Simulation summary

* WSi2C3 (P3m1): GGA-PBEsol N(E) within ~0.4 eV of E$_{F}$ 0.299 states/eV per atom
* monoclinic Au$_{7}$AgIn$_{2}$Sn$_{2}$ (C2/m), substitutional Al on the Sn site (AlSn), 1 in 4: HSE (remark: doubtful) N(E) within ~0.4 eV of E$_{F}$ 0.323 states/eV per atom
* tetragonal Nb$_{4}$N$_{3}$, substitutional Mn on the Nb site (MnNb) (5-fold site), 1 in 20: r²SCAN N(E) within ~0.4 eV of E$_{F}$ 0.391 states/eV per atom, spin polarization around the Fermi energy 1.21 %, total magnetization of the cell 3.79 μB, largest local magnetic moment (spin contribution) 3.887 μB
* hexagonal Sr$_{2}$Zn$_{2}$HgAl (P$\bar{6}$m2): r²SCAN N(E) within ~0.4 eV of E$_{F}$ 0.583 states/eV per atom
* In4Bi3 (R-3), neutral Bi-on-In antisite (site 1 of 3), 28-atom cell: LDA N(E) within ~0.4 eV of E$_{F}$ 0.500 states/eV per atom
* LaHfGe3 (P63/mmc), neutral He interstitial, 30-atom cell: TM N(E) within ~0.4 eV of E$_{F}$ 0.263 states/eV per atom
* orthorhombic SrCaGaSi (Amm2), neutral vacant Sr site (VSr), 28-atom cell: HSE N(E) within ~0.4 eV of E$_{F}$ 0.322 states/eV per atom
* orthorhombic Ca$_{2}$Mg$_{2}$CuSe$_{5}$ (Imm2): HSE N(E) within ~0.4 eV of E$_{F}$ 0.235 states/eV per atom
* orthorhombic TaPbSe$_{2}$ (Cmcm): r²SCAN N(E) within ~0.4 eV of E$_{F}$ 0.398 states/eV per atom
* Nb6WCN6 (P3m1): LDA N(E) within ~0.4 eV of E$_{F}$ 0.172 states/eV per atom
* cubic Ta$_{4}$CuTe$_{4}$Se$_{4}$ (F$\bar{4}$3m): HSE N(E) within ~0.4 eV of E$_{F}$ 0.612 states/eV per atom
* tetragonal Y$_{3}$Zn$_{2}$Ga (P4/mmm), neutral antisite Y on the Zn sublattice (YZn), 24-atom cell: GGA-PBEsol N(E) within ~0.4 eV of E$_{F}$ 0.929 states/eV per atom
* tetragonal Mg$_{2}$HfIn (P4/mmm), neutral vacant Mg site (VMg), 32-atom cell: GGA-PBEsol N(E) within ~0.4 eV of E$_{F}$ 0.485 states/eV per atom
* orthorhombic HfZrW$_{2}$Ag$_{2}$ (Imma): r²SCAN N(E) within ~0.4 eV of E$_{F}$ 0.470 states/eV per atom, E$_{mix}$ (ref. HfWAg and ZrWAg, both P4/nmm) 3.486 meV atom⁻¹
* Ba2AgCu (R3m), neutral Ba vacancy (site 1 of 2), 28-atom cell: GGA-PBEsol N(E) within ~0.4 eV of E$_{F}$ 0.759 states/eV per atom
* hexagonal Ti$_{4}$C$_{2}$AsSe (P$\bar{6}$m2), neutral vacant C site (VC), 32-atom cell: r²SCAN N(E) within ~0.4 eV of E$_{F}$ 0.470 states/eV per atom
* orthorhombic GaAl$_{4}$Se$_{7}$ (Pmn2$_{1}$): HISS (remark: doubtful: the average over energy may be far from the value at the Fermi level itself, and can even change the other way) N(E) within ~0.4 eV of E$_{F}$ 0.227 states/eV per atom
* monoclinic Sn$_{6}$GeSi$_{5}$ (Pm), neutral vacant Sn site (VSn) (site 2 of 6), 24-atom cell: HSE N(E) within ~0.4 eV of E$_{F}$ 0.164 states/eV per atom
* tetragonal Y$_{5}$BSe$_{4}$ (I4/m), neutral antisite Se on the B sublattice (SeB), 40-atom cell: r2SCAN+SOC N(E) within ~0.4 eV of E$_{F}$ 0.357 states/eV per atom
* cubic Mg$_{2}$ScZn (F$\bar{4}$3m), neutral vacant Mg site (VMg) (next to 4 Mg and 4 Zn), 32-atom cell: LDA N(E) within ~0.4 eV of E$_{F}$ 0.468 states/eV per atom
* SrNiO3 (Pm-3m): HSE (remark: doubtful) N(E) within ~0.4 eV of E$_{F}$ 0.258 states/eV per atom, largest local magnetic moment (spin contribution) 1.024 μB
* cubic Ba$_{2}$TiFeO$_{6}$ (Fm$\bar{3}$m), substitutional Mo on the Ti site (MoTi), 1 in 4: rVV10+U N(E) within ~0.4 eV of E$_{F}$ 0.321 states/eV per atom, spin polarization around the Fermi energy 32.99 %, total magnetization of the cell 18.07 μB, largest local magnetic moment (spin contribution) 4.101 μB
* cubic Nb$_{6}$IrNi (Pm$\bar{3}$), substitutional Ag on the Ir site (AgIr), 1 in 4: GGA-PBEsol N(E) within ~0.4 eV of E$_{F}$ 0.978 states/eV per atom
* D019 Ti$_{3}$In (P6$_{3}$/mmc), substitutional Zr on the In site (ZrIn), 16.7% Zr: AM05 N(E) within ~0.4 eV of E$_{F}$ 1.247 states/eV per atom
* tetragonal ZrTi$_{2}$Fe$_{3}$ (P4/mmm), substitutional Cu on the Fe site (CuFe) (next to 6 Fe, 4 Ti and 4 Zr), 1 in 12: HISS N(E) within ~0.4 eV of E$_{F}$ 0.225 states/eV per atom
* tetragonal BaMg$_{2}$Si$_{2}$ (I4/mmm): OFR2 N(E) within ~0.4 eV of E$_{F}$ 0.279 states/eV per atom
* beta-MoGe2 (I4/mmm): GAM N(E) within ~0.4 eV of E$_{F}$ 0.222 states/eV per atom
* orthorhombic Zr$_{2}$Ir$_{3}$PtSi$_{4}$ (C222): HSE12s N(E) within ~0.4 eV of E$_{F}$ 0.279 states/eV per atom
* V5MnSi2 (P-4m2), As substituting for Si, 1 in 8: r²SCAN (remark: doubtful: the average over energy may be far from the value at the Fermi level itself, and can even change the other way) N(E) within ~0.4 eV of E$_{F}$ 0.666 states/eV per atom
* VNbGe2Sb2 (P4mm), neutral Sb-on-vanadium antisite (Sb_V), 24-atom cell: LDA N(E) within ~0.4 eV of E$_{F}$ 0.490 states/eV per atom
* rhombohedral Ru$_{2}$RhCoAl$_{4}$ (R$\bar{3}$m): SG4 N(E) within ~0.4 eV of E$_{F}$ 0.550 states/eV per atom
* cubic Ti$_{3}$Ge (Pm$\bar{3}$n): r2SCAN+rVV10+SOC N(E) within ~0.4 eV of E$_{F}$ 1.322 states/eV per atom